When the etch step (*O)2SiF2 + HF(g) + HF(g) → (*O)SiF3 + *OH + HF(g) (HF breaking the Si-O back bond, with a second HF as the proton's relay; once the site has reacted with 2 HF) on α-quartz SiO2(0001), fully dehydroxylated, Si–O–Si bridged (lateral cell size: 1.44 nm²) is calculated with transition-state theory on HSE06-D3(BJ)//r2SCAN+rVV10 with a CCSD(T) cluster correction (remark: r2SCAN+rVV10 missed its lab check on barriers), the log10 of the rate constant of crossing the barrier in s⁻¹ (from the adsorbed state, 25 °C) is -5.3, the log10 of the rate constant of crossing the barrier in s⁻¹ (from the adsorbed state, 250 °C) is 1.8 and the log10 of the rate constant of crossing the barrier in s⁻¹ (from the adsorbed state, 600 °C) is 5.5.